Relaxed structures from a DFT study of the reaction O-H* + SiH2Cl2 → O-SiH2Cl* + HCl (first ligand exchange) on chlorinated α-Al2O3(0001), with 5.1 terminal Cl and 5.1 bridging OH per nm²

They can include metastable forms, forms that only their symmetry keeps from distorting, and reference structures, such as a clean host or a free molecule. Many lattices were held, and may come from another functional. Learned potentials proposed many of the starting structures, and made any amorphous part.

A slab (56 Al, 15 Cl, 15 H, 84 O and 1 Si atoms), relaxed in r2SCAN+rVV10 with the first 49 atoms held:
171
Lattice="12.5758 0 0 -6.2879 10.891 0 0 0 30" pbc="T T F"
Cl 7.958 1.451 6
Cl 3.473 2.996 6
Cl -1.035 4.543 6
Cl 7.07 6.114 6
Cl 2.557 7.667 6
Cl -1.926 9.218 6
Cl 6.163 10.779 6.001
H 1.761 1.189 7.833
H 9.84 2.751 7.829
H 5.354 4.301 7.833
H 0.86 5.86 7.831
H -3.632 7.416 7.831
H 4.453 8.972 7.831
H -0.038 10.528 7.832
Al 7.937 1.525 8.087
Al 3.446 3.079 8.087
Al -1.046 4.635 8.087
Al 7.04 6.192 8.087
Al 2.547 7.748 8.087
Al -1.944 9.303 8.087
Al 6.141 10.86 8.087
O 1.212 1.088 8.631
O 9.296 2.645 8.631
O 4.805 4.2 8.631
O 0.312 5.756 8.629
O -4.177 7.312 8.631
O 3.905 8.869 8.629
O -0.585 10.424 8.63
O 10.987 0.624 8.8
O 3.785 1.535 8.829
O 6.496 2.179 8.801
O -0.706 3.09 8.828
O 2.005 3.735 8.8
O 7.378 4.647 8.828
O -2.487 5.291 8.801
O 2.886 6.202 8.827
O 5.598 6.847 8.8
O -1.605 7.758 8.828
O 1.106 8.403 8.801
O 6.479 9.314 8.828
O -3.385 9.959 8.801
O 1.988 10.87 8.827
Al 5.338 1.126 9.641
Al 0.847 2.682 9.64
Al 8.931 4.238 9.641
Al 4.44 5.794 9.639
Al -0.051 7.35 9.64
Al -4.543 8.906 9.641
Al 3.542 10.462 9.64
Al 2.732 0.524 9.985
Al 10.816 2.075 9.981
Al 6.323 3.63 9.983
Al 1.839 5.186 9.984
Al -2.656 6.745 9.979
Al 5.428 8.301 9.984
Al 0.938 9.856 9.983
O 4.3 0.082 10.884
O 6.738 0.545 10.906
O 9.603 0.963 10.915
O -0.186 1.637 10.875
O 2.252 2.103 10.909
O 5.114 2.521 10.921
O 7.896 3.196 10.882
O 10.336 3.657 10.902
O 0.63 4.073 10.916
O 3.414 4.746 10.877
O 5.852 5.211 10.916
O 8.71 5.635 10.924
O -1.087 6.304 10.881
O 1.357 6.773 10.906
O 4.225 7.187 10.919
O 7.007 7.856 10.88
O -3.137 8.329 10.917
O -0.273 8.742 10.92
O 2.509 9.414 10.874
O 4.943 9.885 10.901
O -4.759 10.299 10.925
Al 12.555 0.006 11.728
Al 8.064 1.552 11.734
Al 3.578 3.115 11.741
Al -0.903 4.66 11.732
Al 7.169 6.224 11.732
Al 2.685 7.786 11.736
Al -1.805 9.35 11.736
Al 5.403 1.037 12.25
Al 0.912 2.585 12.246
Al 8.987 4.117 12.227
Al 4.511 5.698 12.244
Al 0.03 7.26 12.233
Al -4.485 8.826 12.241
Al 3.6 10.369 12.24
O -2.268 5.13 13.042
O 2.97 6.299 13.04
O -1.533 7.874 13.039
O 6.537 9.409 13.02
O 8.349 0.068 13.054
O 11.215 0.498 13.056
O 1.084 0.956 13.092
O 3.859 1.628 13.061
O 6.729 2.056 13.053
O 9.175 2.502 13.079
O -0.628 3.192 13.062
O 2.241 3.605 13.062
O 4.691 4.076 13.111
O 7.497 4.772 13.094
O 0.173 5.616 13.067
O 5.848 6.721 13.064
O 8.295 7.188 13.118
O 1.334 8.277 13.065
O 3.773 8.734 13.089
O -3.154 9.792 13.111
O -0.72 10.29 13.094
Al -2.671 6.704 13.818
Al 2.648 0.516 14.032
Al 10.738 2.079 14.001
Al 6.272 3.638 14.03
Al 1.749 5.184 13.975
Al 5.344 8.31 13.989
Al 0.849 9.851 14.025
Al 8.128 1.478 14.319
Al 3.648 3.025 14.339
Al 7.238 6.183 14.341
Al 2.74 7.69 14.331
Al -1.766 9.269 14.349
Al 6.317 10.805 14.306
Al -0.856 4.617 14.361
O 9.674 1.061 15.144
O 1.556 6.624 15.118
O 4.301 7.274 15.143
O -0.24 8.834 15.147
O -4.725 10.348 15.091
O 6.967 0.428 15.167
O 2.472 1.982 15.182
O 5.196 2.62 15.159
O -2.002 3.532 15.191
O 0.697 4.182 15.152
O 6.108 5.123 15.202
O 5.154 9.761 15.156
O -0.322 1.498 15.344
O 7.776 3.104 15.258
O 3.278 4.621 15.342
O 8.867 5.772 15.255
O -1.274 6.257 15.256
O 6.864 7.803 15.322
O -2.939 8.111 15.324
O -2.134 10.837 15.344
O 2.367 9.259 15.374
Al 5.523 1.066 15.903
Al 1.025 2.631 15.893
Al 4.633 5.734 15.9
Al 0.138 7.293 15.894
Al 3.711 10.405 15.888
H 7.305 2.953 16.106
Al 9.186 4.102 16.063
H 2.723 4.522 16.138
H 6.281 7.61 16.077
Al -4.389 8.954 16.093
H 11.723 1.358 16.151
H 1.898 9.014 16.215
H -2.652 10.699 16.207
Si -2.59 6.651 16.457
H -2.411 5.301 17.144
H -1.662 7.444 17.306
Cl 8.215 7.114 17.727
Cl 0.938 7.752 17.82
Cl -3.707 10.161 17.769
Cl 5.566 1.15 17.983
Cl 0.959 2.753 17.975
Cl 8.546 3.445 17.979
Cl 4.573 5.802 17.983
Cl 3.876 10.535 17.966

A slab (56 Al, 15 Cl, 15 H, 84 O and 1 Si atoms), relaxed in r2SCAN+rVV10 with the first 49 atoms held:
171
Lattice="12.5758 0 0 -6.2879 10.891 0 0 0 30" pbc="T T F"
Cl 7.958 1.451 6
Cl 3.473 2.996 6
Cl -1.035 4.543 6
Cl 7.07 6.114 6
Cl 2.557 7.667 6
Cl -1.926 9.218 6
Cl 6.163 10.778 6
H 1.761 1.189 7.833
H 9.84 2.75 7.829
H 5.354 4.301 7.833
H 0.86 5.86 7.831
H -3.632 7.416 7.831
H 4.453 8.972 7.831
H -0.038 10.528 7.832
Al 7.937 1.525 8.087
Al 3.446 3.079 8.087
Al -1.046 4.635 8.087
Al 7.04 6.192 8.087
Al 2.547 7.748 8.087
Al -1.944 9.303 8.087
Al 6.141 10.86 8.087
O 1.212 1.088 8.631
O 9.296 2.645 8.631
O 4.805 4.2 8.631
O 0.312 5.756 8.629
O -4.177 7.312 8.631
O 3.905 8.868 8.629
O -0.585 10.424 8.63
O 10.987 0.624 8.8
O 3.785 1.535 8.829
O 6.496 2.179 8.801
O -0.706 3.09 8.828
O 2.005 3.735 8.8
O 7.377 4.646 8.828
O -2.487 5.291 8.801
O 2.886 6.202 8.827
O 5.598 6.847 8.8
O -1.605 7.758 8.828
O 1.106 8.403 8.801
O 6.479 9.314 8.828
O -3.385 9.959 8.801
O 1.988 10.87 8.827
Al 5.338 1.126 9.641
Al 0.847 2.682 9.64
Al 8.931 4.238 9.641
Al 4.44 5.794 9.639
Al -0.051 7.349 9.64
Al -4.543 8.906 9.64
Al 3.542 10.462 9.64
Al 2.736 0.521 9.987
Al 10.814 2.076 9.987
Al 6.327 3.637 9.987
Al 1.835 5.184 9.977
Al -2.661 6.742 9.979
Al 5.433 8.298 9.983
Al 0.937 9.86 9.984
O 4.32 0.076 10.888
O 6.754 0.544 10.934
O 9.59 0.945 10.94
O -0.188 1.634 10.871
O 2.254 2.107 10.903
O 5.128 2.515 10.925
O 7.888 3.192 10.889
O 10.329 3.655 10.899
O 0.62 4.075 10.914
O 3.41 4.748 10.866
O 5.846 5.222 10.899
O 8.712 5.637 10.911
O -1.085 6.305 10.875
O 1.353 6.763 10.894
O 4.224 7.188 10.91
O 7.009 7.862 10.871
O -3.13 8.329 10.91
O -0.27 8.75 10.93
O 2.498 9.421 10.896
O 4.941 9.883 10.907
O -4.756 10.303 10.918
Al 12.557 0.004 11.726
Al 3.588 3.125 11.721
Al -0.925 4.659 11.73
Al 7.179 6.228 11.735
Al 2.692 7.765 11.713
Al -1.816 9.33 11.737
Al 8.064 1.577 11.767
Al 0.907 2.594 12.231
Al 4.528 5.688 12.243
Al 0 7.221 12.214
Al -4.465 8.823 12.236
Al 5.406 1.045 12.255
Al 8.988 4.144 12.253
Al 3.598 10.376 12.258
O 3.858 1.635 13.04
O -0.633 3.179 13.044
O 2.233 3.617 13.043
O 7.451 4.775 13.032
O -2.256 5.166 13.044
O 2.98 6.29 13.045
O 1.35 8.211 13.025
O 6.57 9.423 13.026
O 11.209 0.498 13.07
O 1.083 0.962 13.076
O 6.716 1.99 13.142
O 9.179 2.477 13.053
O 4.695 4.076 13.086
O 0.181 5.619 13.081
O 5.839 6.737 13.051
O 8.285 7.209 13.097
O -1.494 7.879 13.067
O 3.771 8.725 13.074
O -3.12 9.845 13.067
O 8.316 0.055 13.186
O -0.667 10.327 13.174
Al 0.896 9.704 13.872
Al 2.65 0.542 13.978
Al 10.728 2.074 14.025
Al 1.745 5.194 13.988
Al -2.727 6.75 14.009
Al 5.363 8.305 13.961
Al 6.318 3.646 14.119
Al 3.613 3.078 14.277
Al -0.873 4.571 14.318
Al 7.247 6.162 14.328
Al 2.793 7.673 14.318
Al -6.227 10.816 14.31
Al 8.111 1.59 14.408
Al -1.718 9.288 14.36
O 2.482 1.996 15.149
O 5.119 2.705 15.127
O 0.689 4.18 15.128
O 8.788 5.753 15.141
O 5.175 9.741 15.097
O -4.672 10.4 15.126
O 9.64 1.063 15.195
O 7.746 3.127 15.208
O -2.04 3.535 15.151
O 6.071 5.154 15.19
O 1.59 6.67 15.156
O 4.321 7.295 15.153
O -2.867 8.225 15.182
O -0.124 8.875 15.178
O -0.308 1.493 15.344
O 3.242 4.652 15.322
O -1.235 6.178 15.295
O 6.892 7.765 15.346
O 2.432 9.295 15.338
O -2.094 10.866 15.41
Al 9.02 4.143 15.841
O 6.923 0.68 15.917
Al 1.031 2.638 15.877
Al 4.616 5.742 15.896
Al 0.128 7.259 15.878
Al -4.323 8.865 15.887
Al 3.834 10.446 15.939
Al 5.239 1.326 16.089
H 2.71 4.521 16.131
H -1.752 6.006 16.11
H 6.31 7.655 16.119
H 1.874 9.082 16.102
H 11.851 1.235 16.212
H -2.697 10.697 16.162
H 2.543 10.651 17.271
Si 7.607 0.549 17.448
Cl 4.902 10.858 17.789
Cl 9.284 4.373 17.924
Cl 0.024 6.97 17.943
Cl 4.618 1.706 18.045
H 7.891 1.857 18.039
Cl 1.086 2.807 17.956
Cl 4.454 5.816 17.978
Cl -4.184 9.054 17.962
Cl 0.349 10.142 18.649
